orthorhombic AsGaLa$_{2}$ (Cmcm); r²SCAN; ρλ product 37.6 10⁻¹⁶ Ω m²; best-axis ρλ product 24.9 10⁻¹⁶ Ω m²; resistivity × electron MFP, worst axis 399.1 10⁻¹⁶ Ω m²; net transport spin polarization along the majority-spin direction 0.00 %
L12 GeNi$_{3}$; PBEsol; ρλ product 27.6 10⁻¹⁶ Ω m²; best-axis ρλ product 27.6 10⁻¹⁶ Ω m²; resistivity × electron MFP, worst axis 27.6 10⁻¹⁶ Ω m²; net transport spin polarization along the majority-spin direction 0.00 %
monoclinic MgP$_{2}$ (C2/m); r²SCAN+rVV10; ρλ product 22.0 10⁻¹⁶ Ω m²; best-axis ρλ product 9.8 10⁻¹⁶ Ω m²; resistivity × electron MFP, worst axis 752.4 10⁻¹⁶ Ω m²; net transport spin polarization along the majority-spin direction 0.00 %
Pd2InAl (P4/mmm); r²SCAN; ρλ product 9.7 10⁻¹⁶ Ω m²; best-axis ρλ product 8.9 10⁻¹⁶ Ω m²; resistivity × electron MFP, worst axis 12.0 10⁻¹⁶ Ω m²; net transport spin polarization along the majority-spin direction 0.00 %
tetragonal N$_{5}$Sc$_{4}$Ti (I4/m); r²SCAN; ρλ product 19.7 10⁻¹⁶ Ω m²; best-axis ρλ product 17.5 10⁻¹⁶ Ω m²; resistivity × electron MFP, worst axis 21.0 10⁻¹⁶ Ω m²; net transport spin polarization along the majority-spin direction 0.00 %